Al2O3 (R3m), (11-20) surface, 6.0 Å film by HSE06@PBE -> calculated smallest direct gap 5.873 eV; vs experiment: bulk Al2O3 (α, R-3c): band gap 8.8 eV (300 K)
BiSbSe3 (R3m), sheet, 1 layer by PBE+D3 -> calculated smallest direct gap 1.091 eV